Computed values

r2SCAN meta-GGA gives Ge on Al's site at the perfect basal screw dislocation in AlN (space group P63mc) (Burgers vector 1/3⟨11-20⟩, line along ⟨11-20⟩, core structure: shuffle set, in the middle of a six-membered ring, one defect per 12.4 Å of line) a nearest-neighbor distance of Ge at the dislocation core, charge state +1 of 1.85 angstrom, a Löwdin Q(Ge), core site, charge state +1 of 1.25 e, a lowest-energy site to core center distance (q = +1) of 3.9 angstrom and an excess Voronoi volume, in the undecorated dislocation core, of the lowest-energy site for defect charge +1 of 0.2 %.